{"compound": "Pt3PdGe2Si2", "space_group": "Pm", "method": "PET-MAD-S 1.6 (machine-learned potential)", "formation energy [eV/atom]": -0.6}
{"compound": "BaCrSi3O9", "space_group": "P-6c2, hexagonal", "method": "PBE+U", "formation energy [eV/atom]": -3.0}